First-principles data

r2SCAN-D4//ωB97X-D3(BJ) predicts that the electron-induced heterolytic cleavage PtOBr$_{2}$ → PtOBr⁺ + Br⁻ in the gas phase (remark: not checked against measurements; a ground state's spin is unsure) has a thermochemical onset at 0 K of 8.75 eV.
r2SCAN+rVV10 predicts that antipolar o-ZrO$_{2}$ (Pbca) with 3.12% Mg cation substitution compensated by 1.56% vacancies on the O sublattice (lattice-matched to the polar phase's (001) plane under +2% biaxial strain, own minimum-energy orientation, cation disorder from a single Zr$_{31}$MgO$_{63}$ SQS) has an average QTAIM atomic charge of Mg of 1.77 e, an average QTAIM atomic charge of Zr of 2.69 e and an average QTAIM atomic charge of O of -1.35 e.